DFT results

DFT (r2SCAN) predicts that rhombohedral Ba3Mg7Al2 (R-3m) has a reflectance (450 nm) of 62 %, a reflectance (550 nm) of 65 %, a reflectance (633 nm) of 60 % and a reflectance (650 nm) of 61 %.

DFT (r2SCAN) predicts that tetragonal NiPdAl (P4/nmm) has a reflectance (450 nm) of 49 %, a reflectance (550 nm) of 50 %, a reflectance (633 nm) of 54 % and a reflectance (650 nm) of 54 %.

DFT (r2SCAN) predicts that tetragonal Sr2Pt4ZnSn3 (P-4m2) has a reflectance (450 nm) of 48 %, a reflectance (550 nm) of 57 %, a reflectance (633 nm) of 57 % and a reflectance (650 nm) of 58 %.

DFT (r2SCAN) gives tetragonal Y2FeCuC (P4/mmm) a reflectance (450 nm) of 44 %, a reflectance (550 nm) of 46 %, a reflectance (633 nm) of 45 % and a reflectance (650 nm) of 44 %.